{"compound": "wolframite-type scandium tantalate", "space_group": "P2/c, no. 13", "system": "Ca_Sc, 1-in-4 replacement", "method": "hybrid DFT (HSE06)", "calculated maximum gap around the Fermi energy [eV]": 4.995, "calculated gap between the highest occupied and lowest unoccupied levels [eV]": 0.467, "total spin magnetic moment of the cell [μ_B]": 1, "maximum spin magnetic moment on a single atom [μ_B]": 0.331}
{"compound": "tetragonal ordered Cd0.5Hg0.5S", "space_group": "P-4m2, no. 115", "system": "V_Hg^×, 32-atom simulation cell", "method": "PBE+D3", "calculated maximum gap around the Fermi energy [eV]": 0.562, "calculated gap between the highest occupied and lowest unoccupied levels [eV]": 0.000}